Simulation summary

At the r2SCAN+rVV10 level, a short-circuited RhAl/BaTiO3/RhAl (001) heterostructure with Rh-terminated RhAl and with BaTiO3 in the tetragonal P4mm phase (16 cation planes thick, ending in TiO2 below and BaO above, CsCl-type RhAl strained to fit the film, abrupt single-domain model, polarized toward the top interface, reached by spontaneous reversal from the opposite polarity, at the interface that the polarization points toward) (remark: not checked against measurements; the electrode is strained by up to 5.7%) shows an interfacial Ba–Rh contact density (Ba in the film, Rh in the electrode) of 31.8 per nm², a minimum Ba(film)–Rh(electrode) interatomic distance d_min of 3.05 Å and a mean contact distance d(Ba_film–Rh_electrode) of 3.89 Å.